the gas-phase dissociative electron attachment e⁻ + TeCl(SH) → Te(SH) + Cl⁻ / B2GP-PLYP-D3(BJ)//ωB97X-D3(BJ) (remark: not checked against measurements) / 0 K thermochemical threshold energy -0.99 eV
the gas-phase dissociative ionization e⁻ + InCl3(PMe3) → InCl2(PMe3) + Cl⁺ + 2 e⁻ / PBE0-D3(BJ)//ωB97X-D3(BJ) (remark: not checked against measurements) / 0 K thermochemical threshold energy 16.96 eV
gas-phase dissociative electron attachment e⁻ + SiF(NHMe) → SiF⁻ + NHMe / ωB97M-V//ωB97X-D3(BJ) (remark: not checked against measurements) / 0 K thermochemical threshold energy 3.70 eV
process MoCl3Br(g) + e⁻ → MoCl2Br(g) + Cl⁺(g) + 2e⁻ / CCSD(T)//ωB97X-D3(BJ) (remark: not checked against measurements; some of this molecule's thresholds have a large triples correction) / 0 K thermochemical threshold energy 16.26 eV
gas-phase dissociative electron attachment e⁻ + SiH3(iBu) → SiH3 + iBu⁻ / PBE0-D3(BJ)//ωB97X-D3(BJ) (remark: not checked against measurements) / 0 K thermochemical threshold energy 3.53 eV
electron-impact cracking of FeO(OH) gas to Fe(OH)⁺ + O + 2e⁻ / ωB97M-V//ωB97X-D3(BJ) (remark: not checked against measurements; unsure, as CCSD(T) disagrees; a ground state's spin is unsure) / 0 K thermochemical threshold energy 11.79 eV
gas-phase ion-pair formation e⁻ + AcOtBu → (CH3)3COCO⁺ (as loosely held pieces) + CH3⁻ + e⁻, parent molecule: tert-butyl acetate / r2SCAN-D4//ωB97X-D3(BJ) (remark: not checked against measurements) / 0 K thermochemical threshold energy 9.40 eV
loss of H⁻ from RhHF2 on gas-phase electron attachment to leave neutral RhF2 / B2GP-PLYP-D3(BJ)//ωB97X-D3(BJ) (remark: not checked against measurements) / 0 K thermochemical threshold energy 1.47 eV
the gas-phase dissociative ionization e⁻ + CuCp → Cu + Cp⁺ + 2 e⁻ / CCSD(T)//ωB97X-D3(BJ) (remark: not checked against measurements) / 0 K thermochemical threshold energy 11.02 eV
gas-phase dissociative electron attachment e⁻ + WO(OMe)2 → W(OMe)2 + O⁻ / PBE0-D3(BJ)//ωB97X-D3(BJ) (remark: not checked against measurements; a ground state's spin is unsure) / 0 K thermochemical threshold energy 5.96 eV
gas-phase dissociative ionization e⁻ + WO2Et2 → WO2Et + C2H5⁺ + 2 e⁻ / r2SCAN-D4//ωB97X-D3(BJ) (remark: not checked against measurements) / 0 K thermochemical threshold energy 11.32 eV
polar dissociation of an isolated WO(OH)2 molecule to W(OH)2⁺ and O⁻ by electron impact / r2SCAN-D4//ωB97X-D3(BJ) (remark: not checked against measurements) / 0 K thermochemical threshold energy 13.12 eV
gas-phase dissociative ionization e⁻ + Fe(acac)2 → Fe(acac)⁺ + acac + 2 e⁻, acac: acetylacetonato / r2SCAN-D4//ωB97X-D3(BJ) (remark: not checked against measurements) / 0 K thermochemical threshold energy 11.10 eV
electron-impact cracking of Mo(CO)5(OH2) gas to Mo(CO)5⁺ + H2O + 2e⁻ / B2GP-PLYP-D3(BJ)//ωB97X-D3(BJ) (remark: not checked against measurements) / 0 K thermochemical threshold energy 9.24 eV
gas-phase dissociative ionization e⁻ + NiCl2(py) → NiCl2 + pyridine⁺ + 2 e⁻, py: pyridine / PBE0-D3(BJ)//ωB97X-D3(BJ) (remark: not checked against measurements) / 0 K thermochemical threshold energy 10.34 eV
the gas-phase dissociative electron attachment e⁻ + MnOBr → MnBr + O⁻ / CCSD(T)//ωB97X-D3(BJ) (remark: not checked against measurements) / 0 K thermochemical threshold energy 2.55 eV
the gas-phase dissociative electron attachment e⁻ + ZnMeBr → ZnBr⁻ + CH3 / r2SCAN-D4//ωB97X-D3(BJ) (remark: not checked against measurements) / 0 K thermochemical threshold energy 0.82 eV
the gas-phase dissociative ionization e⁻ + CrO2F2 → CrOF2 + O⁺ + 2 e⁻ / CCSD(T)//ωB97X-D3(BJ) (remark: not checked against measurements; some of this molecule's thresholds have a large triples correction) / 0 K thermochemical threshold energy 17.98 eV
gas-phase dissociative ionization e⁻ + TiF4(thf) → TiF4 + THF⁺ + 2 e⁻, thf: tetrahydrofuran / r2SCAN-D4//ωB97X-D3(BJ) (remark: not checked against measurements) / 0 K thermochemical threshold energy 9.65 eV
process CHFCl(g) + e⁻ → CHF(g) + Cl⁺(g) + 2e⁻ / r2SCAN-D4//ωB97X-D3(BJ) (remark: not checked against measurements) / 0 K thermochemical threshold energy 16.80 eV
gas-phase electron-impact dissociative ionization SiF2(NiPr2) + e⁻ → NiPr2⁺ (rearranged) + SiF2 + 2e⁻ / r2SCAN-D4//ωB97X-D3(BJ) (remark: not checked against measurements) / 0 K thermochemical threshold energy 7.37 eV
electron-induced heterolytic dissociation Mo(CO)3(NH3) → Mo(CO)3⁻ + NH3⁺ in the gas phase / ωB97M-V//ωB97X-D3(BJ) (remark: not checked against measurements) / 0 K thermochemical threshold energy 10.29 eV
the gas-phase dissociative ionization e⁻ + Fe(dmbd)(CO)2 → Fe(CO)2 + dmbd⁺ + 2 e⁻, dmbd: 2,3-dimethylbutadiene / r2SCAN-D4//ωB97X-D3(BJ) (remark: not checked against measurements; a ground state's spin is unsure) / 0 K thermochemical threshold energy 10.83 eV
loss of Cl⁻ from HfCl2Br2 on gas-phase electron attachment to leave neutral HfClBr2 / ωB97M-V//ωB97X-D3(BJ) (remark: not checked against measurements) / 0 K thermochemical threshold energy 1.63 eV
OH⁻ formation via the gas-phase ion-pair process Pd(OH) + e → OH⁻ + Pd⁺ + e / CCSD(T)//ωB97X-D3(BJ) (remark: not checked against measurements) / 0 K thermochemical threshold energy 8.79 eV
reaction ZrF3(NH2)(g) + e⁻ → ZrF3(g) + NH2⁺(g) + 2e⁻ / CCSD(T)//ωB97X-D3(BJ) (remark: not checked against measurements) / 0 K thermochemical threshold energy 15.50 eV
gas-phase dissociative ionization e⁻ + GaF3(PMe3) → GaF3 + PMe3⁺ + 2 e⁻ / ωB97M-V//ωB97X-D3(BJ) (remark: not checked against measurements) / 0 K thermochemical threshold energy 9.44 eV
gas-phase ion-pair formation e⁻ + SiMe(CF3) → Si(CF3)⁺ (rearranged) + CH3⁻ + e⁻ / ωB97M-V//ωB97X-D3(BJ) (remark: not checked against measurements) / 0 K thermochemical threshold energy 9.68 eV
gas-phase dissociative ionization e⁻ + MgEt2 → MgEt + C2H5⁺ + 2 e⁻ / ωB97M-V//ωB97X-D3(BJ) (remark: not checked against measurements) / 0 K thermochemical threshold energy 10.39 eV
the gas-phase ion-pair formation e⁻ + Cu(OMe) → Cu⁻ + OCH3⁺ (rearranged) + e⁻ / PBE0-D3(BJ)//ωB97X-D3(BJ) (remark: not checked against measurements) / 0 K thermochemical threshold energy 8.51 eV
gas-phase dissociative ionization e⁻ + RhCp(CO)(PMe3) → RhCp(PMe3) + CO⁺ + 2 e⁻ / B2GP-PLYP-D3(BJ)//ωB97X-D3(BJ) (remark: not checked against measurements; a ground state's spin is unsure) / 0 K thermochemical threshold energy 17.07 eV
gas-phase dissociative ionization e⁻ + GeMeF2 → GeMeF + F⁺ + 2 e⁻ / PBE0-D3(BJ)//ωB97X-D3(BJ) (remark: not checked against measurements) / 0 K thermochemical threshold energy 21.29 eV